| Formula | System | Theory | Remark | Result |
|---|---|---|---|---|
| Si0.5Ge0.5(100) with coadsorbed OH (on every dimer Si) and H (on every dimer Ge) in an alternating-side pattern along the row | etch step (*GeH)(*Si)2Si(OH) + HF(g) + H2O(g) → (*GeH)(*Si)2SiF + H2O(g) + H2O(g) (HF replacing OH, with H2O as the proton's relay), 1.22 nm² surface cell, reaction at Si breaking its 1.66 Å bond, initial-state bond distances 1.66 Å (O), 2.35 Å (Si), 2.36 Å (Si) and 2.47 Å (Ge) | r2SCAN+rVV10 | this method missed its lab check on barriers; one random arrangement of the alloy; the saddle covers only part of the step | activation barrier (from the adsorbed state) 0.63 eV; transition-state energy (relative to the separated reactants) -0.76 eV; reverse barrier (from the adsorbed products) 0.56 eV; overall barrier (largest rise from any state to a later one, desorption included) 1.00 eV |
| α-cristobalite SiO2(101) surface with 4.9 single silanol groups per nm² | band of the O-H stretch of weakly hydrogen-bonded OH bonded to Si (the higher in wavenumber of 2 such; 3 modes per cell) at the reacting site before the step O-H* + HfBr4 → O-HfBr3* + HBr, cell area 1.6 nm² | r2SCAN+rVV10 | not checked against measurements | infrared intensity (per cell, field normal to the surface) 13 km/mol |